Compound & Symmetry & Case & Functional & Remark & Result & measured \\
\hline
AgCuAl2 & P3m1 & - & MACE-MPA-0 (machine-learned potential) & - & E_f -0.02 eV/atom & - \\
cubic ThB6 & Pm-3m, #221 & -1.6% (001) biaxial strain & r²SCAN+SOC & - & N(E) within ~0.2 eV of EF 0.200 states/eV per atom; ΔE vs. the undeformed cell 9.260 meV/atom; average in-plane stress (tensile positive) -9.704 GPa & - \\
TiPtSe4 & - & 2D sheet & PBEsol & doubtful & work function Φ 4.91 eV & - \\
orthorhombic Li3FeN2 & Ibam, #72 & uniaxial [010] strain of +1% & PBEsol & - & volume per atom 8.7 Å3/atom & - \\
cubic Ta2MoOs & Fm-3m, #225 & - & LDA & - & volume per atom 15.7 Å3/atom & - \\
tetragonal PbSnO2S & P4/mmm, #123 & - & PBEsol & - & E_f -0.91 eV/atom & - \\
Fe4Co & R-3m & -3.6% biaxial strain in the (0001) plane, other dimensions held & PBEsol & doubtful & nearest-neighbor distance averaged over all atoms 2.318 Å; minimum distance from Fe to its nearest neighbors 2.318 Å; maximum first-shell Fe–neighbour separation r_max 2.390 Å & - \\
orthorhombic MnFe2Pd4Pt5 & Pmm2, #25 & - & LDA & - & magnetization M 1.05 μB/atom & - \\
rhombohedral PbZn4Se5 & R3m, #160 & - & r²SCAN+rVV10+SOC & - & volume per atom 24.9 Å3/atom & - \\
monoclinic Ta2Nb5N7 & C2/m, #12 & - & PBE & - & N(E) within ~0.4 eV of EF 0.385 states/eV per atom & - \\
rhombohedral GaAlO3 & R3c, #161 & +1% (0001) biaxial strain & PBE & - & hole eff. mass (directional harmonic avg.) 1.644 m₀ & - \\
InGaAl2O6 & Cm & - & HSE06@PBE & - & theoretical smallest valence-to-conduction band gap at the same k-point 3.814 eV & - \\
hexagonal RbPb2AsBr2 & P-6m2, #187 & - & PET-OMat-S (machine-learned potential) & - & volume per atom 35.0 Å3/atom & - \\
orthorhombic ScCoH2 & Pmmm, #47 & - & PBEsol & without LO-TO splitting & highest Γ-point phonon frequency 1593 1/cm & - \\
scheelite-type NaLaW2O8 & I-4, #82 & uniaxial [001] strain of +1% & r²SCAN+rVV10 & - & theoretical electronic band gap 4.45 eV & unstrained NaLaW2O8 (I41/a): optical gap 4.07 eV (powder, UV absorption spectroscopy) \\
hexagonal CaInAs & P-62m, #189 & fixed CaAgAs cell & PBE & - & nearest-neighbor distance averaged over all atoms 2.801 Å; In-site bond length averaged over the 12 nearest neighbours 3.123 Å & - \\
trigonal InAl2P3 & P3m1, #156 & uniaxial [1-100] strain of +1% & LAK & - & ΔE vs. the undeformed cell 0.848 meV/atom; uniaxial stress (tension positive) 1.226 GPa & - \\
monoclinic WReS3Te & P21/m, #11 & - & vdW-DF-C09 & - & N(E) within ~0.4 eV of EF 0.378 states/eV per atom & - \\
monoclinic Cu2Al2S3Se & C2, #5 & - & PBEsol & - & E_f -0.78 eV/atom & - \\
rutile HfO2 & - & +2.4% (001) biaxial strain & TPSS & - & theoretical smallest valence-to-conduction band gap at the same k-point 3.886 eV & unstrained HfO2 (phase not stated): smallest direct gap 5.9 eV \\
YSc2N3 & P-3m1 & - & r2SCAN & doubtful: it includes the strain energy of another functional's geometry & E_f -2.07 eV/atom & - \\
tetragonal ordered Zr0.5Hf0.5N & P4/mmm, #123 & - & PBE & - & θD from elastic constants 556.6 K & - \\
tetragonal Cr2Cu2C & P4/mmm, #123 & - & r2SCAN & not the ground state; doubtful: it includes the strain energy of another functional's geometry & E_f 0.49 eV/atom & - \\
hexagonal Li2InSi & P63/mmc, #194 & at 2 gigapascals & LDA & - & N(E) within ~0.2 eV of EF 0.484 states/eV per atom & - \\